First-principles data

Crystal; Case; Method; Remark; Result
Si–N bond cleavage in water of the SiON model cluster Si(OSiH3)(NH2)2–NHSiH3 by HF2⁻ accompanied by NH4⁺; microsolvated by 3 additional H2O, c(preassociated etchant) = 1 mol/L, associative path; LC-ωPBE-D3(BJ)/SMD//B3LYP-D4; "this method missed its lab check; the change with temperature is unreliable; probably overstates the barrier, as another protonated group would leave first; another path, with a much lower barrier, may be taken instead; ωB97M-V's Si-N barriers are far below those from measured etch rates"; log₁₀(k_TST/s⁻¹) per bond (80 °C, [preassociated etchant] = 1 M) 3.5
H2O2-mediated Ga–O bond scission in the Ga2O3 model cluster GaCl2(H2O)-OGa(OH)2(H2O) in water without cleavage of the etchant's O–O bond; plus 3 explicit H2O, etchant conc. 1 M, route beginning with attachment of the incoming group to the metal; ωB97M-V/C-PCM//B3LYP-D4; "this method missed its lab check; the change with temperature is unreliable; the metal has fewer neighbors than in many solids, so may react far more easily than its film; the metal may hold too few waters; ωB97M-V's barriers on metals are below measured ones; forms with a further bridge, which can be much lower, were left out"; log10 k (Eyring, per bond, k in s⁻¹, 80 °C, 1 M etchant) 8.2
aqueous oxidation of the Ge-H bond of Ge(SiH3)3-H (a SiGe cluster model) by H2O2 with HCl; extra explicit H2O: 3, etchant: 1 M and preassociated, oxidation: single-step; ωB97M-V/C-PCM//B3LYP-D4; "this method missed its lab check; the change with temperature is unreliable; ωB97M-V's barriers for Ge and SiGe are far above those from measured etch rates"; log₁₀(k_TST/s⁻¹) per bond (80 °C, [preassociated etchant] = 1 M) -7.1
aqueous cleavage of the Si-H bond of Si-H on the dimer of a nine-atom cage cut from Si(100) and capped with H (a cluster model of silicon) by acid hydrolysis with H3O⁺; with 3 extra water molecules treated explicitly, 1 mol L⁻¹ etchant, direct pathway involving no adduct; ωB97M-V/C-PCM//B3LYP-D4; "this method missed its lab check; the change with temperature is unreliable; probably too high, as the hydronium must stay beside the bond"; "log10 k (Eyring, per bond, k in s⁻¹, 80 °C, 1 M etchant) -16.1; log10 k (Eyring, per bond, k in s⁻¹, 160 °C, 1 M etchant) -12.5"
nucleophilic cleavage of the Si–Br bond in Si(SiH3)3–Br (a cluster model for Si following a halogen etch) by the F⁻ anion in aqueous media; with 3 extra explicit water molecules and 1 M etchant, via an associative route; ωB97M-V/C-PCM//B3LYP-D4; "this method missed its lab check; the change with temperature is unreliable; rough, as its top isn't a saddle"; log10 k (Eyring, per bond, k in s⁻¹, 80 °C, 1 M etchant) 5.2
Mo-O bond breaking by HF(aq) in MoO3 modeled as a MoO2(OH)-OMoO2OH cluster; no extra explicit H2O, [etchant] = 1 M, pathway where the new group coordinates to the metal first; PBE0-D3(BJ)/SMD//B3LYP-D4; "this method missed its lab check; the change with temperature is unreliable; the metal has fewer neighbors than in many solids, so may react far more easily than its film; the metal may hold too few waters; ωB97M-V's barriers on metals are below measured ones; forms with a further bridge, which can be much lower, were left out"; log10 k (Eyring, per bond, k in s⁻¹, 80 °C, 1 M etchant) 5.8
acid hydrolysis of the Ga–O bond in the Ga2O3 cluster model GaCl2(H2O)-OGa(OH)2(H2O) by aqueous H3O⁺; 3 additional explicit water molecules, 1 M etchant, hydrolysis; ωB97M-V/C-PCM//B3LYP-D4; "this method missed its lab check; the change with temperature is unreliable; the metal has fewer neighbors than in many solids, so may react far more easily than its film; the metal may hold too few waters; ωB97M-V's barriers on metals are below measured ones; forms with a further bridge, which can be much lower, were left out"; "log10 k (Eyring, per bond, k in s⁻¹, 80 °C, 1 M etchant) 9.7; log10 k (Eyring, per bond, k in s⁻¹, 160 °C, 1 M etchant) 9.7"
the aqueous oxidation of the Si-H bond of SiH(SiH3)2-H (a cluster model of silicon) by HO2⁻; 4 further explicit waters, etchant at 1 mol/L, multistep oxidation; LC-ωPBE-D3(BJ)/SMD//B3LYP-D4; "this method missed its lab check; the change with temperature is unreliable"; log10 k (Eyring, per bond, k in s⁻¹, 80 °C, 1 M etchant) -4.1
aqueous SiF3-OSi(OH)3 + F⁻ reaction (Si–O cleavage, SiO2 cluster model); with 2 extra explicit water molecules and 1 M etchant, via an associative route; DLPNO-CCSD(T)/CBS//B3LYP-D4 plus ωB97M-V/SMD solvation; "this method missed its lab check; the change with temperature is unreliable"; log10 k (Eyring, per bond, k in s⁻¹, 80 °C, 1 M etchant) 3.7
rupture of the Si-O bond in Si(OH)3-OCH3, a deposited SiO2 cluster model, by H3PO4 (aq); with 3 extra explicit water molecules and 1 M etchant, via an associative route; ωB97M-V/C-PCM//B3LYP-D4; "this method missed its lab check; the change with temperature is unreliable"; "log10 k (Eyring, per bond, k in s⁻¹, 80 °C, 1 M etchant) 1.7; log10 k (Eyring, per bond, k in s⁻¹, 160 °C, 1 M etchant) 1.7"
H3PO4-mediated Ga–O bond scission in [Ga(OH)3–OSi(OH)3]⁻ (Ga silicate cluster model) in water; plus 3 explicit H2O, etchant conc. 1 M, route beginning with attachment of the incoming group to the metal; LC-ωPBE-D3(BJ)/SMD//B3LYP-D4; "this method missed its lab check; the change with temperature is unreliable; the metal has fewer neighbors than in many solids, so may react far more easily than its film; the metal may hold too few waters; ωB97M-V's barriers on metals are below measured ones; forms with a further bridge, which can be much lower, were left out"; "log10 k (Eyring, per bond, k in s⁻¹, 80 °C, 1 M etchant) 7.1; log10 k (Eyring, per bond, k in s⁻¹, 160 °C, 1 M etchant) 8.1"
the aqueous cleavage of the Si-N bond of Si(CH3)(OH)2-NHSiH3 (a cluster model of SiCN) by HF with HCl; 3 further explicit waters, etchant at 1 mol/L, its parts already together, associative path; r²SCAN-D4/SMD//B3LYP-D4; "this method missed its lab check; the change with temperature is unreliable; ωB97M-V's Si-N barriers are far below those from measured etch rates"; log₁₀(k_TST/s⁻¹) per bond (80 °C, [preassociated etchant] = 1 M) 7.7
the aqueous oxidation of the Ge-Si bond of Ge(SiH3)(OH)2-SiH3 (a cluster model of SiGe) by HO2⁻; 2 further explicit waters, etchant at 1 mol/L, multistep oxidation; PBE0-D3(BJ)/SMD//B3LYP-D4; "this method missed its lab check; the change with temperature is unreliable; ωB97M-V's barriers for Ge and SiGe are far above those from measured etch rates"; log10 k (Eyring, per bond, k in s⁻¹, 80 °C, 1 M etchant) 6.3
H2O2-mediated oxidation of the Ge–Ge bond of Ge(SiH3)2(OH)-GeH3 (a molecular model of SiGe) in water; 3 additional explicit water molecules, 1 M etchant, single-step oxidation; LC-ωPBE-D3(BJ)/SMD//B3LYP-D4; "this method missed its lab check; the change with temperature is unreliable; ωB97M-V's barriers for Ge and SiGe are far above those from measured etch rates"; log10 k (Eyring, per bond, k in s⁻¹, 80 °C, 1 M etchant) -13.9
wet hydrolysis step breaking the Si–C bond of Si(OH)3–CF3, a low-k film cluster model with or without prior plasma exposure; pure water, 3 explicit water molecules added, via the associative pathway; ωB97M-V/C-PCM//B3LYP-D4; "this method missed its lab check; the change with temperature is unreliable"; "log₁₀(k_TST/s⁻¹) per bond (pure H₂O, 80 °C) -3.5; log₁₀(k_TST/s⁻¹) per bond (pure H₂O, 160 °C) -2.3"
Si-Si bond cleavage in Si(SiH3)F2-SiH3 (a cluster model of silicon) by OH⁻ in aqueous solution; with 4 extra explicit water molecules and 1 M etchant, via an associative route; ωB97M-V/C-PCM//B3LYP-D4; "this method missed its lab check; the change with temperature is unreliable"; log10 k (Eyring, per bond, k in s⁻¹, 80 °C, 1 M etchant) 6.7
the aqueous cleavage of the Si-O bond of SiH(SiH3)2-OH (a cluster model of silicon) by acid hydrolysis with H3O⁺; 3 further explicit waters, etchant at 1 mol/L, associative path; PBE0-D3(BJ)/SMD//B3LYP-D4; "this method missed its lab check; the change with temperature is unreliable; probably too high, as the hydronium must stay beside the bond"; "log10 k (Eyring, per bond, k in s⁻¹, 80 °C, 1 M etchant) 3.1; log10 k (Eyring, per bond, k in s⁻¹, 160 °C, 1 M etchant) 3.2"
cleavage of the Si–O bond by aqueous OH⁻ in the SiF3-OSi(OH)3 cluster model of SiO2; with 2 extra explicit water molecules and 1 M etchant, via an associative route; r²SCAN-D4/SMD//B3LYP-D4; "this method missed its lab check; the change with temperature is unreliable"; log10 k (Eyring, per bond, k in s⁻¹, 80 °C, 1 M etchant) 3.0
aqueous Hf–N bond cleavage by H2O in HfF3-NH2 (oxidized Hf nitride surface cluster); +3 explicit H2O, pure H2O, hydrolysis; DLPNO-CCSD(T)/CBS//B3LYP-D4 plus ωB97M-V/SMD solvation; "this method missed its lab check; the change with temperature is unreliable; the metal has fewer neighbors than in many solids, so may react far more easily than its film; the metal may hold too few waters; ωB97M-V's barriers on metals are below measured ones"; "log₁₀(k_TST/s⁻¹) per bond (pure H₂O, 80 °C) 6.0; log₁₀(k_TST/s⁻¹) per bond (pure H₂O, 160 °C) 7.2"
Ge–Ge oxidation in GeH(GeH3)2–GeH3 (Ge cluster model) by ClO⁻(aq); 3 additional explicit water molecules, 1 M etchant, single-step oxidation; r²SCAN-D4/SMD//B3LYP-D4; "this method missed its lab check; the change with temperature is unreliable; only the oxidant's O transfer was searched, and its Cl transfer may be much faster; ωB97M-V's barriers for Ge and SiGe are far above those from measured etch rates"; log10 k (Eyring, per bond, k in s⁻¹, 80 °C, 1 M etchant) -1.6
HF2⁻-mediated Si–O bond scission in aqueous Si(CH2CH2CF3)(CH3)2-OSiH3 (a molecular model of a silylated oxide or low-dielectric-constant film); with 3 extra explicit water molecules and 1 M etchant, via an associative route; PBE0-D3(BJ)/SMD//B3LYP-D4; "this method missed its lab check; the change with temperature is unreliable"; log10 k (Eyring, per bond, k in s⁻¹, 80 °C, 1 M etchant) -2.6
the aqueous cleavage of the Si-O bond of Si(OH)2-O in the ring Si(OH)2O(Si(OH)2O) (a cluster model of strained SiO2) by water (helped by H3PO4); 3 further explicit waters, etchant at 1 mol/L, associative path; ωB97M-V/C-PCM//B3LYP-D4; "this method missed its lab check; the change with temperature is unreliable"; log10 k (Eyring, per bond, k in s⁻¹, 160 °C, 1 M etchant) 4.9
Hf-O bond breaking by H3PO4(aq) in HfO2 modeled as a Hf(OH)2F-OHf(OH)3 cluster; plus 3 explicit H2O, etchant conc. 1 M, route beginning with attachment of the incoming group to the metal; PBE0-D3(BJ)/SMD//B3LYP-D4; "this method missed its lab check; the change with temperature is unreliable; the metal has fewer neighbors than in many solids, so may react far more easily than its film; the metal may hold too few waters; ωB97M-V's barriers on metals are below measured ones; forms with a further bridge, which can be much lower, were left out"; "log10 k (Eyring, per bond, k in s⁻¹, 80 °C, 1 M etchant) 6.0; log10 k (Eyring, per bond, k in s⁻¹, 160 °C, 1 M etchant) 6.9"
Si–O scission in Si(OH)3-OH by H2PO4⁻(aq); with 3 extra explicit water molecules and 1 M etchant, via an associative route; ωB97M-V/SMD//B3LYP-D4; "this method missed its lab check; the change with temperature is unreliable"; log10 k (Eyring, per bond, k in s⁻¹, 160 °C, 1 M etchant) 2.5